First-principles data

Within LAK on r²SCAN geometries, a metal with a share of the trapped electrons at interstitial H (charge -1; with two electrons trapped on metals) in amorphous In-Zn mixed oxide with a molar In-to-Zn ratio of 1:1 (remark: such values missed their lab check, which had only other elements; a learned potential made the glass; most sites may ionize in a larger cell; some sites aren't minima in HSE06; most sites include a lasting rearrangement of the glass; most sites are probably less stable than at charge +1) is found to have a size of the quadrupole coupling C_Q of ¹¹⁵In (mean over 38 sites where that is In) of 271 MHz, a size of the quadrupole coupling C_Q of ¹¹⁵In (lowest of 38 sites where that is In) of 115 MHz, a size of the quadrupole coupling C_Q of ¹¹⁵In (highest of 38 sites where that is In) of 438 MHz, a scatter (1σ) of the size of the quadrupole coupling C_Q of ¹¹⁵In (over 38 sites where that is In) of 86 MHz, a size of the quadrupole coupling C_Q of ¹¹⁵In (mean over the 12 sites where it's bonded to 3 O) of 315 MHz and a size of the quadrupole coupling C_Q of ¹¹⁵In (mean over the 19 sites where it's bonded to 4 O) of 253 MHz.